MACE-MPA-0 (machine-learned potential) run on NiY in Cmcm, orthorhombic finished: lowest optical phonon at the zone centre (negative if imaginary) = 123.7 cm⁻¹
GGA-PBEsol run on Cu6In2N in Fm-3m finished: lowest optical phonon at the zone centre (negative if imaginary) = 54.41 cm⁻¹
HSE run on Zr₂Hf in P6/mmm, hexagonal, -0.5% biaxial strain in the (0001) plane finished: lowest optical phonon at the zone centre (negative if imaginary) = 107.9 cm⁻¹
r2SCAN+D3(BJ)-ATM run on RbIF₆ in R3̄, rhombohedral, on the lattice of CsIF6 finished: lowest optical phonon at the zone centre (negative if imaginary) = -83.52 cm⁻¹, mean electronic relative permittivity = 2.219, long-wavelength refractive index (mean over directions) = 1.490, birefringence (extraordinary less ordinary index) = 0.022
GGA-PBEsol run on ZnCu₆Pd in P4/mmm, tetragonal finished: lowest optical phonon at the zone centre (negative if imaginary) = 108.0 cm⁻¹, resistivity from phonons at 300 K (in the basal plane) = 4.128 μΩ cm, resistivity from phonons at 300 K (along c) = 3.497 μΩ cm, electron-phonon coupling constant λ = 0.155, electrons' mean free path at 300 K = 24.32 nm
HSE run on TiCu3 in Fm-3m finished: lowest optical phonon at the zone centre (negative if imaginary) = 147.1 cm⁻¹
PET-MAD-S 1.6 (machine-learned potential) run on CrTi₂ in Cmcm, orthorhombic, +2.4% uniaxial strain along [010], other dimensions held finished: lowest optical phonon at the zone centre (negative if imaginary) = 125.2 cm⁻¹
GGA-PBEsol run on Ga₃AuSc₂ in P3m1, trigonal finished: lowest optical phonon at the zone centre (negative if imaginary) = 96.13 cm⁻¹
HSE run on NiCuW₂ in Pmm2, orthorhombic (remark: doubtful: differences from other cells or methods may come from unequal k-meshes, smearings or other settings) finished: lowest optical phonon at the zone centre (negative if imaginary) = -48.73 cm⁻¹
GGA-PBEsol run on Al₂TaHf in Cmmm, orthorhombic finished: lowest optical phonon at the zone centre (negative if imaginary) = 71.68 cm⁻¹, electron-phonon coupling constant λ = 0.631, electrons' mean free path at 300 K = 6.400 nm
GGA-PBEsol run on NaAgCdGeSe4 in I-4 finished: lowest optical phonon at the zone centre (negative if imaginary) = 19.72 cm⁻¹
PET-OMAD-S (machine-learned potential) run on AlHg₂CuS₄ in I4̄, tetragonal finished: lowest optical phonon at the zone centre (negative if imaginary) = 36.26 cm⁻¹
r²SCAN run on GaNi₂Mg in P4/mmm, tetragonal, on the lattice of MgPd2Ga finished: lowest optical phonon at the zone centre (negative if imaginary) = 82.57 cm⁻¹
HSE run on Sn₂ScLiO₆ in R3, rhombohedral, -2.4% uniaxial strain along [0001] finished: lowest optical phonon at the zone centre (negative if imaginary) = 179.0 cm⁻¹
PET-OMAD-S (machine-learned potential) run on AlRbPH in P6₃mc, hexagonal finished: lowest optical phonon at the zone centre (negative if imaginary) = 61.91 cm⁻¹
GGA-PBEsol run on SnCo₂Sc in Fm3̄m, cubic, at 5 GPa finished: lowest optical phonon at the zone centre (negative if imaginary) = 198.4 cm⁻¹